DFT results

HSE06@PBE predicts that PbCdSSe in P3m1 (-1% uniaxial deformation along [11-20]) has a computed band gap of 0.99 eV.

BLYP predicts that W2S3Se in P-3m1 (P-3m1 ordering, 20% unlike pairs) (remark: doubtful: it includes the strain energy of another functional's geometry) has an energy of formation of -0.74 eV per atom.

GGA-PBEsol predicts that Mo2GaC MAX phase in P63/mmc (-2.4% uniaxial deformation along [1-100]) has a computed band gap of 0.00 eV. As measured, unstrained Mo2GaC (MAX phase, P63/mmc) has a band gap of 0 eV (a metal, no gap).

GGA-PBEsol predicts that MgHgS2 in P-4m2 (biaxially strained by -3.6% in the (001) plane, cell otherwise fixed) has a lowest optical phonon at the zone centre (negative if imaginary) of 23.75 cm⁻¹.

GGA-PBEsol predicts that HfRuN2 in P4/mmm has an energy of formation of -0.77 eV per atom.

HSE06 gives a freestanding sheet of Al2Se2Te a computed band gap of 0.00 eV.

HSE06 predicts that ScGaAlInO6 in R3 (+1.5% uniaxial deformation along [0001]) has a computed smallest direct gap of 5.026 eV.

PBE+D3(BJ) gives ZrSnS3Se in P3m1 (biaxially strained by -3.6% in the (0001) plane) a computed band gap of 0.00 eV.

GGA-PBE gives CsRbCu2Hf2N4 in I-42m (biaxially strained by +1% in the (001) plane) a lattice constant a of 5.407 Å, a lattice constant c of 13.50 Å, a density of 6.383 g/cm³, a mean distance to the nearest neighbour of 2.301 Å, a shortest distance from Cu to its first shell of neighbours of 2.095 Å and a longest distance from Cu to its first shell of neighbours of 2.179 Å.

MACE-MPA-0 (machine-learned potential) gives Ba3SrTaNbSe9 in P3m1 an energy of formation of -1.32 eV per atom.

GGA-PBEsol gives carborundum in P63/mmc a density of states within about 0.2 eV of the Fermi level of 0.116 states/eV per atom and an energy relative to the zinc blende structure of 711.2 meV/atom.

GGA-PBEsol gives ScAuCdAl in F-43m a volume of 18.3 Å³ per atom.